Simulation summary

formula  symmetry  functional  remark  r2SCAN+U Boltzmann-transport phonon thermal conductivity anisotropy factor (highest/lowest direction) at T = 600 K  lattice thermal conductivity along the least conductive direction at 600 K (BTE, r2SCAN+U) [W/mK]  mean phonon thermal conductivity κ$_{ph}$ at 600 K calculated using r2SCAN with a Hubbard U correction [W/mK]
SrCaCrNbO$_6$  Pc  Boltzmann equation in r2SCAN+U  without scattering by spins  1.03  2.60  2.65